First-principles data

* all-amorphous HfO2-on-InGa3Zn2O8 stack, N on O's site with added H (charge 0; 4.9 Å into the amorphous InGa3Zn2O8 from the interface; nearest its centre are Zn at 0.8 Å, O at 1.5 Å and H at 2.1 Å) in a stack: PBEsol on HSE06 geometries (remark: atoms' shifts narrowly missed their lab check; one small model of the interface; includes a wider rearrangement of the stack) defect-induced initial-state In 3d CLS of a single atom at 2.9 Å from the centre of the defect 0.16 eV, defect-induced initial-state O 1s CLS of a single atom at 2.9 Å from the centre of the defect 0.12 eV, initial-state contribution to the defect-induced O 1s binding-energy shift ΔEB of an individual atom 3.0 Å from the defect center (algebraically lower of 2 distinct shifts at that distance) -0.18 eV, initial-state O 1s BE shift due to the defect for the atom with the higher of 2 distinct values 3.0 Å from its center -0.10 eV, defect-induced initial-state O 1s CLS of a single atom at 3.1 Å from the centre of the defect -0.16 eV, average initial-state In 3d BE shift due to the defect for 2 atoms 3.9 Å from its center -0.05 eV